Computed values

Crystal	System	Theory	Remark	Bader atomic charge of the Cl atom taking part in the reaction, at the transition state [e]
clean Mo(110) surface	reaction MoO2Cl2 → MoO2Cl* + Cl* at a full inhibitor layer of trimethoxy(phenyl)silane (bound by SiPh(OMe)3 → SiC9H13O3* + ½ H2; 1.3 per nm²), supercell area of 1.54 nm²	r2SCAN+rVV10	an unconfirmed saddle	-0.66